According to PBEsol on HSE06 geometries, Y on Al's site next to interstitial H in alpha-Al2O3 (space group R-3c) (charge 0, spin 1/2, about C1 symmetry, nucleus: H with 2 Al at 1.91 to 2.00 Å and 6 O at 2.00 to 2.11 Å, part of the defect and with the most spin) (remark: this charge is never the stable one) has an A_iso(¹H) of 1272 MHz, a T(¹H) (A∥ = A_iso + 2T) of 7.35 MHz and a spin density integrated over the atom's Voronoi cell of 0.613 electrons.